First-principles data

(011)-oriented InAu$_{3}$Ca$_{3}$ surface (Cmcm) | r2SCAN | work function φ 3.04 eV
Zr2TcAl (Fm-3m), (110) surface | r2SCAN | work function φ 4.15 eV
Ce4Pd3Sb8 (P-4m2), (114) surface | r2SCAN | work function φ 4.06 eV
Nd3Pt2 (R-3), (10-11) surface | r²SCAN+rVV10 | work function φ 3.14 eV